Calculated properties

| Compound | Symmetry | Functional | Result |
|---|---|---|---|
| BiSc2AlTe5 | P3m1 | r2SCAN+rVV10 | volume per atom 31 Å3/atom |
| wurtzite BeO(11-20) | P63mc | r²SCAN | specific surface energy 1.6 J/m2 |
| La4O5 | P-3m1 | r²SCAN | volume per atom 19 Å3/atom |
| Ti4CrMnInAl | P4/mmm | r²SCAN | calculated bandgap energy 0.0 eV |